Computed values

compound  system  functional  remark  result
the gas-phase protolysis Mo(CH2CHCH2)Cp(CO)2 + N2H4 → Mo(CH2CHCH2)(NH2NH)(CO)2 + CpH  -  ωB97X-D3(BJ)  -  Mo-N distance (new bond in the first product) 1.97 Å; Mo-N Mayer bond order (new bond in the first product) 1.17; Hirshfeld charge on the Mo in the first product 0.45 e; H-C distance (new bond in the second product) 1.11 Å; H-C Mayer bond order (new bond in the second product) 0.92
monoclinic (P21/c) ZrO2 with Ge on 6.25% of the cation sites, with the dopants filling adjacent cation planes in turn, normal to the polar phase's b axis  stress-free, Zr30Ge2O64 cell  r²SCAN+rVV10  -  mean static permittivity (at fixed strain) 19.3; lowest principal static permittivity (at fixed strain) 16.3; middle principal static permittivity (at fixed strain) 19.8; highest principal static permittivity (at fixed strain) 21.7
extra Cu atom in organosilicate glass (SiCOH), CH₂ bridge fraction 25%  averaged over the lowest-energy site in each cell  DFT-r2SCAN  not checked against measurements; the glass is a bond-switching model  transition level above valence band (+1/-1) 3.13 eV
adsorbed Ni(CO)₂ on Ni/Si-terminated NiSi(111)  -  r²SCAN+rVV10//rev-vdW-DF2  the same calculation in rev-vdW-DF2 missed its lab check  formation energy (against Ni(s), CH4(g), H2O(g) and H2(g)) 2.87 eV